Calculated properties

* SrCdBiF in P4/nmm, ε_[110] = +1%, uniaxial: r²SCAN+D3(BJ)-ATM strain-induced change in total energy 0.330 meV atom⁻¹, uniaxial tensile stress (negative in compression) 0.436 GPa
* ordered Ge₀.₅Si₀.₅C in P6̄m2, ε_[11̄00] = +0.5%, uniaxial: rev-vdW-DF2 strain-induced change in total energy 0.483 meV atom⁻¹, uniaxial tensile stress (negative in compression) 2.088 GPa
* Y₂O₂Te in I4/mmm, ε_[100] = -0.8%, uniaxial: DFT-LDA strain-induced change in total energy 0.724 meV atom⁻¹, uniaxial tensile stress (negative in compression) -1.509 GPa
* Mg2SeTe in R-3m, +1% uniaxial strain along [1-100]: optB88-vdW strain-induced change in total energy 0.656 meV atom⁻¹, uniaxial tensile stress (negative in compression) 0.859 GPa
* Mg₂Hg₂Se₃Te in R3m, -1% (112̄0) biaxial strain: DFT (r2SCAN) strain-induced change in total energy 1.298 meV atom⁻¹, mean biaxial stress (tension positive) -0.707 GPa
* MgZn3Se3Te in Amm2, -3% biaxial strain in the (001) plane: DFT (r2SCAN) strain-induced change in total energy 10.26 meV atom⁻¹, mean biaxial stress (tension positive) -2.249 GPa
* Hg2Zn4S3Se3 in P3m1, +2% uniaxial strain along [0001]: PET-OMAD-S (machine-learned potential) strain-induced change in total energy 2.595 meV atom⁻¹, uniaxial tensile stress (negative in compression) 1.831 GPa
* In₇Sn₂ in P3̄1m, -0.8% (112̄0) biaxial strain: PET-OMat-S (machine-learned potential) strain-induced change in total energy 0.063 meV atom⁻¹, mean biaxial stress (tension positive) -0.053 GPa